InGaZnO4 (amorphous, 6.9 surface OH per nm²), surface Ga atom (bonded to 3 O, and to O of the adsorbate; 1.1 Å below the adsorbate-free surface's top heavy atom) beside the adsorbed product of the step O-AlMe(OiPr)* + H2O → O-Al(OH)(OiPr)* + CH4 (earlier: AlMe2(OiPr) monomer binds at O-H and loses Me as CH4), coverage 0.86 per nm²
functional: r2SCAN on r2SCAN+rVV10 geometries
remark: one small patch, and a learned potential made the glass; the surface is metastable, as it has a lower form; the product may have lower forms
Ga Bader charge (ground state): 1.91 e
Bader atomic charge q(Ga) in the core-hole final state, hole charge counted: 2.30 e

Cl atom adsorbed on the clean Ni(100) surface, coverage 1.04 per nm²
functional: r2SCAN+rVV10
substrate deformation energy E_def,sub: 0.11 eV
adsorbate-surface interaction energy relative to the deformed fragments: -4.41 eV
nonlocal correlation contribution to the adsorption energy (dispersion): -0.18 eV
ΔZPE of adsorption: 0.03 eV
top harmonic vibrational wavenumber of the adsorbate: 265 cm^-1

gas-phase reaction TiCl3(NHiPr) → TiHCl3 + HN=CMe2
functional: PBE0-D3(BJ)
absolute wavenumber of the transition state's imaginary normal mode: 192 cm^-1
breaking C-H bond length in the transition state: 1.969 Å
breaking Ti-N bond length in the transition state: 2.141 Å
TS Ti-H bond distance (bond being made): 1.697 Å

gaseous In(acac), name: (acetylacetonato)indium
functional: binary-encounter-Bethe (BEB) theory on Hartree-Fock orbitals with an ωB97M-V threshold
remark: not checked against measurements
total cross section for ionization by electron impact at 10 eV: 0.509 Å²
total cross section for ionization by electron impact at 12 eV: 1.33 Å²
total cross section for ionization by electron impact at 15 eV: 2.72 Å²
total cross section for ionization by electron impact at 20 eV: 6.01 Å²
total cross section for ionization by electron impact at 30 eV: 11.2 Å²
total cross section for ionization by electron impact at 50 eV: 16.2 Å²

Bi substitutional at the Se site of freestanding single-layer 2H-WSe2
functional: rev-vdW-DF2
remark: not checked against measurements
ΔHf for q = 0 with solid Bi and solid Se as reservoirs: 2.44 eV

Al–ligand bond scission in adsorbed Al(CH3CH(CH2)CH3)3F yielding surface-bound Al(CH3CH(CH2)CH3)2F and CH3CH(CH2)CH3 fragments on Al/Ir-terminated IrAl(110)
functional: optB88-vdW//rev-vdW-DF2
remark: the same calculation in rev-vdW-DF2 missed its lab check; a bond is so stretched that an adsorbate may be little more than its pieces; the barrier may be far too high, as the path may not begin at the reactant's lowest pose; the path may not begin at the reactant's pose
ETS − EIS, with the adsorbed reactant as initial state: 0.72 eV

θ-Al2O3 (C2/m), Hf on Al's site, in its lowest form at each charge
functional: DD-r2SCAN
remark: not checked against measurements
minimum eigenvalue of the elastic dipole tensor P(q = -1), electron chemical potential at the VBM (positive for a defect that expands the host): 12.7 eV
elastic dipole P_mid (intermediate eigenvalue, positive for outward expansion of the crystal), charge -1, EF = VBM: 18.2 eV
most positive principal value of the elastic dipole tensor for charge state -1, Fermi level pinned at the VBM (positive for an expansive defect): 20.2 eV

beta-LiPb (Pm-3m)
functional: RPBE
remark: the lattice has imaginary phonons at 295 K in one or more functionals
lattice parameter a: 3.6222 Å
observed: a = 3.52 Å (CsCl type)

gas-phase dissociative ionization e⁻ + SnCpMe3 → SnCpMe2⁺ + CH3 + 2 e⁻
functional: r2SCAN-D4//ωB97X-D3(BJ)
remark: not checked against measurements
thermodynamic threshold (T = 0 K): 8.54 eV

polar orthorhombic (Pca21) Hf0.5Zr0.5O2 with Bi on 18.8% of the cation sites and compensating vacancies on 4.69% of the O sites, stress-free, one quasi-random Hf13Zr13Bi6O61 cell
functional: LDA
remark: not checked against measurements; the polar phase is strongly distorted
average high-frequency dielectric constant ε∞: 5.66

CoSi2 (cobalt disilicide) (Fm-3m, #225), Ag at the Co position (Ag_Co), rich limits set by the pure elements or spontaneous vacancies, ignoring other compounds
functional: optB86b-vdW on r2SCAN geometries
remark: not checked against measurements
Ag impurity formation energy in the Co-rich limit, referenced to bulk Ag: 2.91 eV
Ag impurity formation energy in the Si-rich limit, referenced to bulk Ag: 1.57 eV

the gas-phase reaction CH3N(CH3)CH2CHCH2 → CH3N(CH3)CHCHCH2 + H
functional: a collision-limit estimate on r2SCAN-D4//PBE0-D3(BJ) with Lindemann falloff
remark: not checked against measurements
log10(k_max / s⁻¹) at 300 °C in 100 Pa N2, with k_max an upper bound on the rate constant: -9.6

ZnO(0001) (wurtzite, hydroxylated, 5.6 bridging OH/nm²), surface Zn atom (bonded to 4 O; 1.4 Å below the surface's top heavy atom; one of 6 alike)
functional: PBEsol ΔSCF on r2SCAN+rVV10 geometries
remark: the slab has an unscreened polarization field; the slab's own field lowers the top's lines by roughly 0.2 eV against the substrate's
Zn 2p3/2 binding energy shift relative to the substrate peak: 0.25 eV

reaction Me-amd* → CH3NC(CH3)NCH2* + H* on Ru(10-11), Me-amd: N,N'-dimethylacetamidinate
functional: r2SCAN+rVV10//rev-vdW-DF2
remark: not checked against measurements
energy of reaction with all species adsorbed separately: -0.37 eV

N on O's site in free-standing monolayer BiOCl
functional: rev-vdW-DF2
remark: such values missed their lab check
ε(2+/-) − Ev: 0.55 eV
Ec − ε(2+/-): 2.20 eV
defect level ε(+2/-1) with respect to the vacuum level: -7.11 eV

H-passivated Si(111) surface with one H bonded to each top-layer Si, band of the antisymmetric Mo-O stretch of O bonded to Mo (one mode per cell) at the reacting site after the step Si-H* + MoO2Cl2 → Si-MoO2Cl* + HCl, 1.2 nm² cell
functional: PBEsol
remark: the product may have lower forms
mean length of the bonds involved in the stretch: 1.690 Å